DFT results

compound; symmetry; system; theory; result
AuGeTe4; C2/m; -2.4% (010) biaxial strain; BEEF-vdW; V/N 28.3 Å^3/atom
TiTa2Nb5; I4/mmm; -; r2SCAN+SOC; enthalpy of formation 0.02 eV per atom
B5P3AsSb; R3m; -; DFT-PBEsol; V/N 13.1 Å^3/atom
wurtzite BeS; P63mc; -; HSE06+BSE; "binding energy of the lowest Q = 0 exciton 0.412 eV; RI at 589 nm (incl. excitons) 2.487"